Calculated properties

When Ti₂AuAl₃ (#166) is calculated with r²SCAN, the average interband ε₂ between 800 and 2500 nm is 33.